Simulation summary

crystal; symmetry; case; theory; defect formation energy [eV]
ordered Mo0.5W0.5S2; P-6m2; neutral interstitial oxygen, 24-atom simulation cell, with respect to the elemental phases; r²SCAN+D3(BJ); 1.69